compound & space group & functional & electronic density of states near the Fermi level (within about 0.4 eV) [states/eV per atom] \\
\hline
WNbO4 & I4_1md, no. 109 & LDA & 0.334 \\